Calculated properties

Q: What does r2SCAN give for IrB in Immm?
A: The crystallographic density D_x is 15.22 g/cm³, the mean nearest-neighbour distance is 1.955 Å, the lattice parameter a is 3.253 Å, the unit cell dimension b is 4.969 Å, the lattice parameter c is 5.481 Å and the average of the 6 shortest interatomic distances from the Ir site is 2.232 Å.